formula, space group, system, method, result
trigonal FeCoNi2, "P-3m1, no. 164", "(11-20)-oriented surface, film thickness 3.7 Å", HSE06 hybrid DFT, net magnetic moment μ 1.74 μB per atom
triclinic Y6BiP2Te3, "P-1, no. 2", -, HSE06 hybrid DFT, mean density of states in a window of roughly ±0.4 eV centred on E_F 0.280 states/eV per atom